Calculated properties

Within r²SCAN ΔSCF on r²SCAN+rVV10 geometries, an F atom (in a molecule with no bond to the surface; bonded to C; F-C 1.36 Å; one of 2 alike) of intact adsorbed hexafluorobutadiene on SiO₂ (amorphous, 4.1 surface OH per nm²) (adsorbed at an areal density of 0.69/nm²) (remark: not checked against measurements; one small patch, and a learned potential made the glass; the surface is metastable, as it has a lower form) is found to have a ΔBE F 1s vs. gaseous C₄F₆ reference (F bonded to C, r(F–C) 1.35 Å) of -0.67 eV, an initial-state part of the F 1s shift (relative to F bonded to C in gaseous C4F6, F-C 1.35 Å) of 0.18 eV and a final-state (screening) part of the F 1s shift (relative to F bonded to C in gaseous C4F6, F-C 1.35 Å) of -0.85 eV.

Within PBEsol on HSE06 geometries, a substitutional Al impurity at the Hf site paired with a substitutional Si impurity at the Hf site in HfZrO₄ (hafnium zirconium oxide) in No. 7 (polar orthorhombic phase, Hf and Zr in alternate (001) planes, charge 0, spin 1/2, about C1 symmetry, nucleus: Al with 6 O at 1.83 to 2.08 Å, part of the defect, 1.83 Å from the atom with the most spin) (remark: a lower, rearranged state exists; the isotropic part lacks core polarization) is found to have an isotropic ²⁷Al HFCC of -24.4 MHz and a ²⁷Al anisotropic hyperfine constant b (A∥ = a + 2b) of 1.28 MHz.

An O atom (bonded to 3 Ga; 3.60 Å from the defect) at interstitial H (charge +1; as a hydroxyl; nearest metals Ga at 2.4 Å, Ga at 2.5 Å, Ga at 2.8 Å, Ga at 3.0 Å and Ga at 3.1 Å) in a-Ga₂O₃ was studied in LAK on r²SCAN geometries (remark: such values missed their lab check; a learned potential made the glass; includes a lasting rearrangement of the glass), where its electric quadrupole coupling constant C_Q of the O-17 nucleus equals 4.14 MHz.

the reaction AlH3(N(CH3)3)* → AlH2(N(CH3)3)* + H* on Al/Ir-terminated IrAl(110) precovered with 6.8 Cl per nm² (slab area 1.02 × 10⁻¹⁴ cm² per cell) was studied in harmonic transition-state theory on RPBE//rev-vdW-DF2 (remark: the saddle has no imaginary mode on a rigid slab; any barrier to entering the layer is left out; may be too fast, as any rise to the separated fragments isn't counted), where its log10 of the reactive sticking coefficient at 300 °C, neglecting site blocking by the layer equals 0.0.

Within HSE, a substitutional S impurity at the O site paired with a substitutional Sn impurity at the Hf site in monoclinic HfO₂ (charge -1, spin 1/2, on the O site with 3 Hf at a mean 2.08 Å, about C1 symmetry, nucleus: O with 3 Hf at 2.14 to 2.22 Å, 1 Sn at 2.20 Å and 1 O at 2.46 Å, 2.2 Å from the atom with the most spin) (remark: this charge is never the stable one) is found to have a net p-electron spin within the atom's projector augmented-wave sphere of 0.063 electrons.

Within LAK on r²SCAN geometries, an O atom (bonded to 1 Ga and 3 Zn; 3.28 Å from the defect) at an O vacancy holding one H (charge -1; as H on metal; the missing O was bonded to 2 Ga and 2 Zn; nearest metals Zn at 1.8 Å, Zn at 2.2 Å, Ga at 2.7 Å, Ga at 3.1 Å and Ga at 3.4 Å) in amorphous In-Ga-Zn oxide (In:Ga:Zn = 1:3:6) (remark: such values missed their lab check; a learned potential made the glass; it may ionize in a larger cell; metals trap two of the electrons, and in HSE06 such forms are almost never as stable as charge +1) is found to have an electric quadrupole coupling constant C_Q of the O-17 nucleus of 3.27 MHz.

the surface reaction CH₃CH(CH₃)OH_ads → CH₃CH(CH₂)OH_ads + H_ads on Mo(110) with 8.0 × 10¹⁴ cm⁻² of preadsorbed Cl (slab area 1.12 × 10⁻¹⁴ cm² per cell) was studied in harmonic transition-state theory on rev-vdW-DF2 (remark: this method missed its lab check on clean surfaces' barriers; the layer rearranges into a higher form than its reference, and a lower one may exist; the barrier may be too high, as the path starts above the reactants' lowest state; may be too fast, as any rise to the separated fragments isn't counted), where its log10 of the rate constant of the forward reaction in s⁻¹ at 200 °C equals -3.0, its log10 of the rate constant of the forward reaction in s⁻¹ at 300 °C equals -0.3 and its log10 of the rate constant of the forward reaction in s⁻¹ at 400 °C equals 1.6.

One Ar atom in MgAl₂O₄ (amorphous) (at one cell's bottleneck, in a ring of 3 Al, 3 Mg and 6 O atoms, centred 1.5 Å from the nearest atom of the undisturbed glass, closest contact Ar to Mg 2.57 Å) was studied in transition-state theory on r²SCAN+rVV10 (remark: not checked against measurements; a learned potential made the glass; bonds of the glass change; uncertain by an order of magnitude or more; a real film may be far more permeable), where its decimal logarithm of the permeability P (mol m⁻¹ s⁻¹ Pa⁻¹) of that simulation cell in the dilute-gas limit at 25 °C equals -84.6, its decimal logarithm of the permeability P (mol m⁻¹ s⁻¹ Pa⁻¹) of that simulation cell in the dilute-gas limit at 200 °C equals -58.6 and its decimal logarithm of the permeability P (mol m⁻¹ s⁻¹ Pa⁻¹) of that simulation cell in the dilute-gas limit at 400 °C equals -45.4.

Sn in I41/amd (white-tin-type structure, in tension along [110], other stresses relaxed) was studied in r²SCAN, where its ρv² of the slowest elastic wave at 12.5% elongation equals 1.6 GPa.

Within CCSD(T)//ωB97X-D3(BJ), the gas-phase dissociative ionization e⁻ + HfF4(NCMe) → HfF4 + MeCN⁺ + 2 e⁻ (NCMe: acetonitrile) (remark: not checked against measurements) is found to have a thermodynamic energy threshold E_thr at 0 K of 12.96 eV.

Within PBEsol ΔSCF on r²SCAN+rVV10 geometries, a C atom (in C6H7; bonded to H and 2 C, and to Al of the surface; one of 4 alike) of reacted Pt(MeCp)Me3 (split into C3H9Pt (on Al) and C6H7 (on Al)) on bare Al(111) (coverage 0.91 per nm²) (remark: not checked against measurements; other products may be lower) is found to have a core-level C 1s binding-energy shift (relative to C bonded to H, 2 C and Pt in gaseous Pt(MeCp)Me3, a mean over 4 such atoms, after adding the adsorbate-free surface's work function) of -1.20 eV.

Within B3LYP-D4/C-PCM, the second intermediate in the aqueous oxidation of the Ge-Ge bond of GeH(GeH3)(OH)-GeH3 (a cluster model of germanium) by H2SO5 (3 further explicit waters, etchant at 1 mol/L, its parts already together, multistep oxidation; at this point: adduct) is found to have a length of the Ge–Ge bond to the leaving group of 2.440 Å.

A substitutional Be impurity at the Mo site in MoP (molybdenum phosphide) in No. 187 (chemical potentials bounded by the elemental phases or spontaneous vacancy formation, competing compounds not considered) was studied in RPBE on r²SCAN geometries (remark: not checked against measurements), where its defect formation energy of dissolved Be, Mo-rich chemical potentials, bulk Be reference equals 2.55 eV and its defect formation energy of dissolved Be, P-rich chemical potentials, bulk Be reference equals 1.29 eV.

An O atom (neighbours Ga at 1.99 Å (which has 5 O), In at 2.15 Å (5 O), In at 2.22 Å (6 O), In at 2.23 Å (5 O); 2.49 Å from the defect) at an O vacancy holding one H (charge +1; as H on metal; the missing O was bonded to 4 In; nearest metals In at 2.0 Å, In at 2.2 Å, In at 2.3 Å, In at 2.6 Å and In at 3.6 Å) in amorphous indium-gallium oxide (2:1 In:Ga) was studied in LAK ΔSCF on r²SCAN geometries (remark: not checked against measurements; a learned potential made the glass; without the cell's charged background, about 0.2 eV higher per unit of positive charge), where its O 1s core-level binding energy shift relative to the O average in the defect-free film equals 0.28 eV.

Within r²SCAN with HSE06 band edges, Ti in an interstitial position in Al₇BN₈ in No. 8 (chemically ordered alloy) (remark: a lower state may be missing; the guest may have taken a host atom's site; a charge may not be stable; such peaks were too low in GaN) is found to have a peak photon energy emitted if hole capture by the +1 charge state is radiative of 2.46 eV.

Within optB88-vdW//rev-vdW-DF2, the reaction Ti(CH3CH(CH3)O)4* → Ti(CH3CH(CH3)O)3* + CH3CH(CH3)O* on Si-terminated C54-TiSi2(111) precovered with 4.4 I per nm² (1.82 nm² cell) (remark: the same calculation in rev-vdW-DF2 missed its lab check on clean surfaces' barriers; the surface itself rearranges; the layer rearranges into a higher form than its reference, and a lower one may exist; only an estimate, as no saddle converged) is found to have a forward barrier E_a,fwd, referenced to the adsorbed reactant of 0.66 eV.

A substitutional Ag impurity at the Ge site in argutite (GeO₂) (spin state with total moment 0 μB for defect charge +1 and 1 μB for defect charge 0, metastable form of the defect at charge +1) was studied in HSE (remark: such values missed their lab check), where its E_rel (q = +1, from the q = 0 geometry) equals 0.85 eV, its Huang–Rhys factor for lattice relaxation after the charge-state change 0 → +1, evaluated in charge state +1 equals 12, its effective mode energy in charge state +1, one-dimensional +1/0 configuration coordinate equals 63 meV, its E_rel (q = 0, from the q = +1 geometry) equals 0.94 eV, its Huang–Rhys factor for lattice relaxation after the charge-state change +1 → 0, evaluated in charge state 0 equals 13 and its effective mode energy in charge state 0, one-dimensional +1/0 configuration coordinate equals 65 meV.

Within r²SCAN+rVV10, a lone Rh atom adsorbed on H-covered Si(100)-2×1 (two H per dimer, one on each Si atom) is found to have a shortest adatom–Si bond length at the saddle point of the hop with the lowest activation energy of 2.23 Å, a height above the topmost atom of the clean surface at the saddle point of the lowest-barrier hop of -1.71 Å, a Bader charge at the saddle point of the lowest-barrier hop of -1.00 e and a magnitude of the Hirshfeld atomic spin population N↑ − N↓ of the adatom at the easiest hop's saddle point of 0.48 Bohr magnetons.

one Zn adatom at the A step of Cu(111), the step with a square microfacet was studied in RPBE (remark: the same calculation in r2SCAN+rVV10 missed its lab check on barriers), where its E_a for hopping on the upper terrace equals 0.043 eV, its energy barrier for hops parallel to the step, at its lower edge equals 0.209 eV, its step-descent barrier by hopping, from the upper step edge equals 0.154 eV, its ESB for a descending hop (descent transition state relative to terrace transition state) equals 0.092 eV, its exchange barrier for interlayer transport down the step, measured from the upper-edge site equals 0.376 eV and its Schwoebel barrier for exchange at the step edge (descent saddle less terrace saddle) equals 0.313 eV.

The reaction Zr-O + HBr → Zr-Br + H-O of one molecule with one Zr-O bond in Zr₂Al₂O₇ (amorphous) (attack at Zr in 7-fold O coordination, breaking a typical 2.19 Å bond to O, which has 1 Al and 3 Zr nearest neighbors and bond angles of 101°, 105° and 114° with that bond) was studied in transition-state theory on r²SCAN+rVV10 (remark: not checked against measurements; a learned potential made the glass; other bonds change too; the highest of 2 saddles; the attacked bond doesn't fully break; no tunnelling or back reaction), where its base-10 logarithm of the ZPE-inclusive rate prefactor in s⁻¹ at 25 °C equals 13.5, its base-10 logarithm of the ZPE-inclusive rate prefactor in s⁻¹ at 400 °C equals 13.3 and its base-10 logarithm of the ZPE-inclusive rate prefactor in s⁻¹ at 900 °C equals 13.3.

Within LAK on r²SCAN geometries, cubic SrTiO3 (Pm-3m) with Y on 3.7% of the Sr sites (6.2×10²⁰ cm⁻³) (periodic array of neutral dopants, at the undoped r2SCAN lattice, no spin-orbit coupling) (remark: not checked against measurements; forms that distort the whole host were lower) is found to have an electron Fermi energy (E_F − E_c) with the donors replaced by host atoms and their electrons compensated by jellium of 0.109 eV.

Within r²SCAN, a free-standing 0.59 nm diameter [10-10] nanowire of Ti in P63/mmc (8 atoms per repeat) (remark: partly reconstructed from the ideal cut; magnetic here, unlike the bulk, perhaps spuriously) is found to have an average change in bond distances from the unrelaxed bulk cut to the optimized geometry of -2.8 % and a maximum wire width measured from nucleus to nucleus of 4.7 Å.

S bound to the Si vacancy in TiSi (titanium silicide) in No. 62 (S coordinated by 7 Ti and 2 Si) was studied in r²SCAN (remark: not checked against measurements), where its E_b of interstitial S to the vacancy (no ZPE, E_b > 0 for attraction) equals 5.55 eV and its interstitial S–vacancy binding energy including zero-point energy (positive = attractive) equals 5.57 eV.

A vacancy of O in ZrSiO4 in I41/amd (charge +1, spin 1/2, about Cs symmetry, nucleus: Zr with 7 O at 2.03 to 2.27 Å, 3.78 Å from the atom with the most spin) was studied in r²SCAN on HSE06 geometries (remark: this charge is never the stable one; the isotropic part lacks core polarization; in a test radical the isotropic part was over 25% off the all-electron value), where its anisotropic component (A∥ − A_iso)/2 of the ⁹¹Zr hyperfine tensor equals -4.17 MHz.

Ti in an interstitial position in stibnite (Sb₂S₃) was studied in DD-RSH-CAM (remark: this charge state isn't settled), where its nearest-neighbour Ti–S distance, charge state +4 equals 2.27 Å, its nearest-neighbour Ti–S distance, charge state +3 equals 2.34 Å and its nearest-neighbour Ti–S distance, charge state -3 equals 2.28 Å.

Within optB88-vdW on rev-vdW-DF2 geometries, an ordered monolayer of the sulfonic acid C6H6O3S (R-SO3H → RSO3* + H*, R = phenyl, H* on a surface anion) on bare tetragonal SrTiO3(001), SrO-ended (remark: not checked against measurements; a small difference, which magnifies errors; at one density or more, includes a rearrangement of the surface) is found to have an energy change per molecule added on taking the packing density from 3.30 to 4.95 per nm² (negative if energy is released) of -2.2 eV.

NiAl (CsCl-type) Σ7(321)[-111] STGB with W substituted for Al (areal solute density 1.09 atoms/nm²) was studied in LAK + Landauer transport (remark: the same calculation in r2SCAN missed its lab check on pure metals' clean boundaries; may not be converged), where its Δγ_GB (specific resistance change from the clean GB) equals 0.287 fΩ m², its ASR (area-specific resistance) equals 1.08 fΩ m², its average electron reflection coefficient equals 52.9 % and its Landauer G/A equals 0.4912 ×10¹⁵ S/m².

Mn on V's site in V2N in P-31m (rich limits set by the pure elements or spontaneous vacancies, ignoring other compounds) was studied in r²SCAN (remark: not checked against measurements), where its defect formation energy of dissolved Mn, V-rich chemical potentials, bulk Mn reference equals 1.22 eV and its defect formation energy of dissolved Mn, N-rich chemical potentials, bulk Mn reference equals -0.42 eV.

An In atom (bonded to 6 O; 2.99 Å from the defect) at interstitial H (charge -1; as H on metal; nearest metals In at 1.9 Å, In at 2.0 Å, Zn at 2.5 Å, In at 3.0 Å and In at 3.6 Å) in non-crystalline In–Ga–Zn oxide with [In]:[Ga]:[Zn] = 10:1:1 was studied in HSE06 on r²SCAN geometries (remark: such values missed their lab check, which had only other elements; a learned potential made the glass; usually not the lowest form at this charge), where its ¹¹⁵In NMR quadrupolar coupling parameter C_Q equals 250 MHz.

Within DD-RSH-CAM, N in an interstitial position in Cu₂O (copper oxide) in No. 224 (remark: this charge state isn't settled) is found to have a nearest-neighbour N–Cu distance, charge state +2 of 1.88 Å.

An In atom (bonded to 6 O; to 5 O without the defect; 3.65 Å from the defect) at an O vacancy with one H 3.8 Å away (charge -1; as H on metal; the missing O was bonded to 3 In; the metals nearest to the vacant site are In at 1.8 Å, In at 1.9 Å, In at 2.2 Å, In at 3.5 Å and In at 3.5 Å) in a-In₂O₃ was studied in r²SCAN (remark: such values missed their lab check, which had only other elements; a learned potential made the glass; it may ionize in a larger cell; metals trap two of the electrons, and in HSE06 such forms are almost never as stable as charge +1), where its ¹¹⁵In NMR quadrupolar coupling parameter C_Q equals -158 MHz and its η_Q equals 0.70.

O vacancy with added F near the amorphous Al₂O₃/amorphous SiO₂ interface (within non-crystalline Al₂O₃, 1.2 Å from interface no. 2) was studied in HSE (remark: one site in one model; shallow levels aren't counted), where its stable charge state q for any E_F in the a-Al₂O₃ gap equals 1 e.